Calculated properties

1. bixbyite Y2O3, Ge on the Y site complexed with the O vacancy, charge -1, on the Y site with 6 O at 2.25 to 2.33 Å, atom: Y with 5 O at 2.13 to 2.38 Å, 2.4 Å from the defect: r2SCAN ΔSCF (remark: such values missed their lab check, which had only other elements) Y 3d BE shift referenced to the same crystallographic site in the pristine host -0.39 eV, Y 3d core-level shift with respect to the site-averaged pristine bulk value -0.42 eV, initial-state contribution to the Y 3d core-level shift relative to the same site in the perfect crystal -0.14 eV, final-state term of the Y 3d CLS (referenced to the equivalent site in the defect-free bulk) -0.25 eV
2. wurtzite AlN, O on the N site complexed with Y on the Al site, charge -1, atom: Y with 4 N at 2.17 to 2.88 Å and 1 O at 2.18 Å, part of the defect: HSE06 ΔSCF on r2SCAN geometries (remark: such values missed their lab check, which had only other elements) Y 3d binding energy minus that of yttrium substituting for aluminum in charge state 0 -1.13 eV